A surface O atom (bonded to Hf, and to Ge of the adsorbate; accepting an H bond from O; level with the adsorbate-free surface's top heavy atom) beside reacted GeCl4 (split into Cl3Ge (on O) and Cl (on Hf)) on a-HfO2 (6.7 OH/nm²) (adsorbate coverage of 0.84 per nm²) was studied in r2SCAN ΔSCF on r2SCAN+rVV10 geometries (remark: its lab check passed, but had no case like this; one small patch, and a learned potential made the glass; other products may be lower), where its O 1s core ionization energy (relative to the vacuum level of the surface with no adsorbate, calibrated using one experimental peak) equals 535.83 eV, its O 1s binding energy shift relative to the substrate peak equals 1.48 eV, its O 1s initial-state shift vs. the substrate line equals 0.99 eV and its O 1s core-level shift from the substrate line (final-state part only) equals 0.49 eV.
An O atom (in HO4Ru; bonded to H and Ru; accepting an H bond from O) of reacted RuO4 (turned into HO4Ru (with H from the slab, on Ge)) on Ge(100)-(2×1), with one OH and one H on each dimer, and every OH on the same side of the row (coverage 0.78 per nm²) was studied in HSE06 ΔSCF on r2SCAN+rVV10 geometries (remark: its lab check passed, but had no case like this; other products may be lower), where its O 1s core ionization energy (relative to the vacuum level of the surface with no adsorbate, calibrated using one experimental peak) equals 535.77 eV.
A surface O atom (bonded to 3 Al; 3.2 Å below the adsorbate-free surface's top heavy atom) beside reacted MeOH (split into CH3O (on Al) and H (on O)) on bare amorphous Al2O3 (coverage 0.90 per nm²) was studied in HSE06 ΔSCF on r2SCAN+rVV10 geometries (remark: one small patch, and a learned potential made the glass; other products may be lower), where its O 1s core ionization energy (relative to the vacuum level of the surface with no adsorbate, calibrated using one experimental peak) equals 537.02 eV and its O 1s binding energy shift relative to the substrate peak equals 0.19 eV.
Within HSE06 ΔSCF on r2SCAN+rVV10 geometries, an O atom (in C3H10NOSn; bonded to H and Sn, and to Zn of the surface) of the adsorbed product of the step O-SnMe(NMe2)2* + H2O → O-SnMe(NMe2)(OH)* + HNMe2 (earlier: SnMe(NMe2)3 binds at O-H and loses NMe2 as HNMe2) on hydroxylated (0001) slab of wurtzite ZnO (bridging OH: 5.6 nm⁻²) (adsorbate coverage of 0.92 per nm²) (remark: its lab check passed, but had no case like this; the slab has an unscreened polarization field; the slab's own field lowers the top's lines by roughly 0.2 eV against the substrate's; the product may have lower forms) is found to have an O 1s core ionization energy (relative to the vacuum level of the surface with no adsorbate, calibrated using one experimental peak) of 534.59 eV and an O 1s binding energy shift relative to the substrate peak of 1.48 eV.
An O atom (bonded to N) of intact adsorbed NO on bare (100)-oriented copper surface (adsorbate coverage of 0.99 per nm²) was studied in RPBE ΔSCF on r2SCAN+rVV10 geometries, where its O 1s binding energy (referenced to the Fermi level, calibrated to one measured line) equals 530.13 eV.
An O atom (in C11H19O2Ti; bonded to H and Ti, and to Ti of the surface) of the adsorbed product of the step O-Ti(C5Me5)(OMe)2* + H2O → O-Ti(C5Me5)(OH)(OMe)* + MeOH (earlier: Ti(C5Me5)(OMe)3 binds at O-H and loses OMe as MeOH) on OH-terminated anatase TiO2(001) (4.7 terminal OH nm⁻²) (adsorbate coverage of 0.78 per nm²) was studied in PBEsol ΔSCF on r2SCAN+rVV10 geometries (remark: its lab check passed, but had no case like this; the real surface's full reconstruction is left out; the product may have lower forms), where its O 1s core ionization energy (relative to the vacuum level of the surface with no adsorbate, calibrated using one experimental peak) equals 537.49 eV and its O 1s binding energy shift relative to the substrate peak equals 1.81 eV.
An O atom (bonded to C, and to Pt of the surface) of intact adsorbed acetic acid on bare Pt(111) (coverage 0.94 per nm²) was studied in r2SCAN ΔSCF on r2SCAN+rVV10 geometries, where its O 1s binding energy (referenced to the Fermi level, calibrated to one measured line) equals 531.84 eV.
Within r2SCAN ΔSCF on r2SCAN+rVV10 geometries, a surface O atom (bonded to Si, and to Si of the adsorbate; 0.5 Å below the adsorbate-free surface's top heavy atom; one of 3 alike) beside the adsorbed product of the step O-H* + (O)2Si(OEt)2* → (O)3Si(OEt)* + EtOH (earlier: Si(OEt)4 binds at O-H and loses OEt as EtOH, then the grafted group loses OEt as EtOH to another O-H) on a-SiO2 (4.1 OH/nm²) (adsorbate coverage of 0.69 per nm²) (remark: its lab check passed, but had no case like this; one small patch, and a learned potential made the glass; the surface is metastable, as it has a lower form; the product may have lower forms) is found to have an O 1s core ionization energy (relative to the vacuum level of the surface with no adsorbate, calibrated using one experimental peak) of 538.18 eV, an O 1s binding energy shift relative to the substrate peak of -0.02 eV, an O 1s initial-state shift vs. the substrate line of -0.07 eV and an O 1s core-level shift from the substrate line (final-state part only) of 0.05 eV.
Within r2SCAN ΔSCF on r2SCAN+rVV10 geometries, an O atom (bonded to Ru, and to As and In of the surface) of intact adsorbed RuO4 on clean In0.5Ga0.5As(110) slab (adsorbate coverage of 0.69 per nm²) (remark: its lab check passed, but had no case like this; the alloy is an ordered stand-in; a bond of the surface opens; less sure, as electrons probably drifted into a level that the hole pulls down) is found to have an O 1s core ionization energy (relative to the vacuum level of the surface with no adsorbate, calibrated using one experimental peak) of 535.97 eV.
A surface O atom (bonded to 4 La; 1.0 Å below the adsorbate-free surface's top heavy atom) beside reacted SiH2Cl2 (split into ClH2Si (on La and O) and Cl (on La)) on adsorbate-free hexagonal La2O3(0001) (adsorbate coverage of 0.83 per nm²) was studied in PBEsol ΔSCF on r2SCAN+rVV10 geometries (remark: its lab check passed, but had no case like this; other products may be lower; a little less sure, as it converged slowly), where its O 1s core ionization energy (relative to the vacuum level of the surface with no adsorbate, calibrated using one experimental peak) equals 533.26 eV.
A surface O atom (bonded to 3 In, and to In of the adsorbate; 0.4 Å below the adsorbate-free surface's top heavy atom) beside the adsorbed product of the step O-InMe2* + O3 → O-InMe(CH2-OOOH)* (earlier: InMe3 binds at O-H and loses Me as CH4) on hydroxylated bixbyite In2O3(111) substrate with 3.4 × 10¹⁴ bridging OH groups/cm² (adsorbate coverage of 0.56 per nm²) was studied in r2SCAN ΔSCF on r2SCAN+rVV10 geometries (remark: its lab check passed, but had no case like this; the product may have lower forms), where its O 1s core ionization energy (relative to the vacuum level of the surface with no adsorbate, calibrated using one experimental peak) equals 534.26 eV, its O 1s binding energy shift relative to the substrate peak equals 0.39 eV, its O 1s initial-state shift vs. the substrate line equals 0.34 eV and its O 1s core-level shift from the substrate line (final-state part only) equals 0.05 eV.
A surface O atom (bonded to H, and to Si of the adsorbate; 2.0 Å above the adsorbate-free surface's top heavy atom) beside reacted SiH3(NEt2) (split into C4H11NSi (on Ir and O), OH (with O from the slab, with no bond to the surface) and H (on Ir)) on (111) surface of iridium with 25% of its fcc hollows occupied by oxygen in a 2×2 superstructure (adsorbate coverage of 0.98 per nm²) was studied in PBEsol ΔSCF on r2SCAN+rVV10 geometries (remark: its lab check passed, but had no case like this; other products may be lower), where its O 1s binding energy (referenced to the Fermi level, calibrated to one measured line) equals 531.32 eV.
A surface O atom (bonded to Ga, and to Mo of the adsorbate; 0.2 Å above the adsorbate-free surface's top heavy atom) beside intact adsorbed MoO2Cl2 on bare (010) face of beta-Ga2O3 (adsorbate coverage of 0.73 per nm²) was studied in HSE06 ΔSCF on r2SCAN+rVV10 geometries (remark: its lab check passed, but had no case like this; the surface is metastable, as it has a lower form; at best metastable, as a reacted form is lower), where its O 1s core ionization energy (relative to the vacuum level of the surface with no adsorbate, calibrated using one experimental peak) equals 537.20 eV and its O 1s binding energy shift relative to the substrate peak equals 0.90 eV.
A surface O atom (bonded to 3 Ti; 0.2 Å below the adsorbate-free surface's top heavy atom) beside the adsorbed product of the step O-H* + AlMe3 → O-AlMe2* + CH4 on TiN(111), with a full layer of O in the places of the next N, and H on one O in three (coverage 1.08 per nm²) was studied in PBEsol ΔSCF on r2SCAN+rVV10 geometries (remark: its lab check passed, but had no case like this; an idealized termination; the product may have lower forms), where its O 1s binding energy (referenced to the Fermi level, calibrated to one measured line) equals 530.20 eV.
Within HSE06 ΔSCF on r2SCAN+rVV10 geometries, a surface O atom (bonded to H and Zr, and to C of the adsorbate; 0.8 Å above the adsorbate-free surface's top heavy atom) beside intact adsorbed butanal on hydroxylated monoclinic ZrO2(-111), with 4.5 bridging OH per nm² (coverage 0.75 per nm²) (remark: its lab check passed, but had no case like this; a bond of the surface opens) is found to have an O 1s core ionization energy (relative to the vacuum level of the surface with no adsorbate, calibrated using one experimental peak) of 537.65 eV and an O 1s binding energy shift relative to the substrate peak of 3.01 eV.
A surface O atom (bonded to H and 3 Y; 0.6 Å below the adsorbate-free surface's top heavy atom) beside reacted acetylacetone (enol) (split into C5H7O2 (on Y) and H (on O)) on fluorinated bixbyite Y2O3(111) surface (3.1 bridging F/nm²) (adsorbate coverage of 0.52 per nm²) was studied in r2SCAN ΔSCF on r2SCAN+rVV10 geometries (remark: its lab check passed, but had no case like this; other products may be lower), where its O 1s core ionization energy (relative to the vacuum level of the surface with no adsorbate, calibrated using one experimental peak) equals 536.43 eV, its O 1s binding energy shift relative to the substrate peak equals 2.46 eV, its O 1s initial-state shift vs. the substrate line equals 1.28 eV and its O 1s core-level shift from the substrate line (final-state part only) equals 1.18 eV.
An O atom (in C4H12O4Ti; bonded to C and Ti, and to Si of the surface) of reacted Ti(OMe)4 (turned into C4H12ClO4Ti (with Cl from the slab, on Si)) on Si(100)-(2×1) with two Cl atoms per dimer, one at each end (adsorbate coverage of 0.85 per nm²) was studied in r2SCAN ΔSCF on r2SCAN+rVV10 geometries (remark: its lab check passed, but had no case like this; other products may be lower), where its O 1s core ionization energy (relative to the vacuum level of the surface with no adsorbate, calibrated using one experimental peak) equals 537.81 eV.
An O atom (bonded to C, and to Cu of the surface; accepting an H bond from O) of intact adsorbed acetylacetone (enol) on clean Cu2O(111) slab (adsorbate coverage of 0.81 per nm²) was studied in HSE06 ΔSCF on r2SCAN+rVV10 geometries (remark: its lab check passed, but had no case like this; another termination may be more stable; the surface is metastable, as it has a lower form; includes a rearrangement of the slab; less sure, as electrons probably drifted into a level that the hole pulls down), where its O 1s core ionization energy (relative to the vacuum level of the surface with no adsorbate, calibrated using one experimental peak) equals 537.49 eV and its O 1s binding energy shift relative to the substrate peak equals 1.82 eV.
Within LAK ΔSCF on r2SCAN geometries, an O atom (bonded to 3 Hf at 2.07 to 2.16 Å; 4.0 Å from the defect's centre; 4.4 Å into the monoclinic HfO2(010) from the electrode's outer plane) at C on O's site (1.4 Å outside the electrode's outer plane) in a stack of monoclinic HfO2(010) between W(110) electrodes (remark: atoms' shifts narrowly missed their lab check; one small model of the interface; atoms move off their sites; the oxide's binding energies are probably too high) is found to have an O 1s BE (vs. EF, calibrated to one measured line) of 530.77 eV.
Within HSE06 ΔSCF on r2SCAN+rVV10 geometries, a surface O atom (bonded to 2 Sn, and to Ga of the adsorbate; 0.7 Å below the adsorbate-free surface's top heavy atom; one of 2 alike) beside the adsorbed product of the step O-H* + O-GaEt2* → (O)2GaEt* + C2H6 (earlier: GaEt3 binds at O-H and loses Et as C2H6) on hydroxylated rutile-phase SnO2(110) with 4.7 on-top OH and 4.7 bridging OH per square nanometre (adsorbate coverage of 0.78 per nm²) (remark: its lab check passed, but had no case like this; the product may have lower forms) is found to have an O 1s core ionization energy (relative to the vacuum level of the surface with no adsorbate, calibrated using one experimental peak) of 535.35 eV and an O 1s binding energy shift relative to the substrate peak of -0.68 eV.
An O atom (bonded to H and C, and to 2 Ta of the surface) of intact adsorbed HCOOH on bare (110)-oriented tantalum surface (adsorbate coverage of 0.81 per nm²) was studied in RPBE ΔSCF on r2SCAN+rVV10 geometries, where its O 1s binding energy (referenced to the Fermi level, calibrated to one measured line) equals 534.12 eV.
A surface O atom (bonded to 4 Mg, and to Si of the adsorbate; 0.7 Å above the adsorbate-free surface's top heavy atom) beside the adsorbed product of the step Si2Cl6 → SiCl3* + SiCl3* (SiCl3 = trichlorosilyl) on bare MgO(100) (coverage 0.71 per nm²) was studied in r2SCAN ΔSCF on r2SCAN+rVV10 geometries (remark: its lab check passed, but had no case like this; the product may have lower forms), where its O 1s core ionization energy (relative to the vacuum level of the surface with no adsorbate, calibrated using one experimental peak) equals 536.49 eV, its O 1s binding energy shift relative to the substrate peak equals 2.62 eV, its O 1s initial-state shift vs. the substrate line equals 2.70 eV and its O 1s core-level shift from the substrate line (final-state part only) equals -0.08 eV.
A surface O atom (bonded to H and Ta, and to Mo of the adsorbate; 1.9 Å below the adsorbate-free surface's top heavy atom) beside intact adsorbed MoO2Cl2 on a-Ta2O5 (4.7 OH/nm²) (adsorbate coverage of 0.79 per nm²) was studied in r2SCAN ΔSCF on r2SCAN+rVV10 geometries (remark: its lab check passed, but had no case like this; one small patch, and a learned potential made the glass; the surface is metastable, as it has a lower form), where its O 1s core ionization energy (relative to the vacuum level of the surface with no adsorbate, calibrated using one experimental peak) equals 536.97 eV, its O 1s binding energy shift relative to the substrate peak equals 1.74 eV, its O 1s initial-state shift vs. the substrate line equals 0.91 eV and its O 1s core-level shift from the substrate line (final-state part only) equals 0.83 eV.
Within PBEsol ΔSCF on r2SCAN geometries, an O atom (bonded to 1 Si at 1.64 Å and 2 W at 2.07 to 2.20 Å; 2.5 Å from the defect's centre; 1.6 Å into the amorphous SiO2 from the electrode's outer plane) at a W vacancy (in the electrode's outer plane) in a stack of W(110)–amorphous SiO2–W(110) junction with O added at an areal density of 1.8 nm⁻² (remark: atoms' shifts narrowly missed their lab check; one small model of the interface; the stack has a lower, rebuilt form; the oxide's binding energies are probably too high) is found to have an O 1s BE (vs. EF, calibrated to one measured line) of 531.61 eV.